Calculated properties

With DFT (PBEsol), we obtain for tetragonal Ag2ZnO4 (silver zinc oxide) [I41/a, #88] a calculated energy gap of 0.83 eV.
Calculations on tetragonal Ca-Rh compound Ca2Rh [I4/mcm, #140] with DFT (PBEsol) yield an a-axis lattice constant of 6.940 Å, a lattice parameter c of 6.158 Å, a mass density of 4.099 g/cm³ and an average nearest-neighbour interatomic distance of 2.969 Å.
With DFT (r2SCAN), we obtain for high-temperature tetragonal niobium oxyphosphate (remark: without LO-TO splitting) a highest optical phonon frequency at Γ of 1177 cm^-1.
Calculations on rhombohedral ordered Sc0.4In0.4Al0.2N [R3m, #160] with optB88-vdW yield a mean atomic volume of 11.5 Å³ per atom.
Calculations on monoclinic silver dithionate [P21/m, #11] with DFT (LDA) yield a calculated lowest direct band-gap energy E_dir of 1.580 eV.
With hybrid DFT (HSE06), we obtain for tetragonal Al4CN2O [I-42m, #121] a calculated lowest direct band-gap energy E_dir of 3.625 eV.
With hybrid DFT (HSE06), we obtain for cubic LiZnGe (lithium zinc germanide) [F-43m, #216] a D(E) averaged from about 0.2 eV below to about 0.2 eV above EF of 0.318 states/eV per atom, a Fermi-surface average of vF of 12.07 10⁵ m/s, a Voigt–Reuss–Hill shear modulus of 2.90 GPa, a Hill-averaged Young's modulus of 8.53 GPa, an elastic constant C11 of 50.45 GPa and an elastic constant C12 of 43.37 GPa.
With SCAN, we obtain for trigonal ZrW2Mo2C5 (zirconium tungsten molybdenum carbide) [P3m1, #156] a calculated energy gap of 0.00 eV.